First-principles data

[RPBE at r2SCAN's lattice] zinc-blende InP (F-43m), Mg on In's site next to P on In's site, charge 0, C1 symmetry, local vibrational mode: the highest of 12 found about its light atoms (remark: further local modes may be missing): ω_harm (64-site cell, 1 k-point) = 373 cm⁻¹